Simulation summary

DFT-r2SCAN predicts that a neutral As vacancy in Na4BaAs2 (space group R-3m) (28-atom cell) has a mean outward shift of the defect site's first shell of neighbours of 0.067 Å and a largest shift of a host atom of 0.300 Å.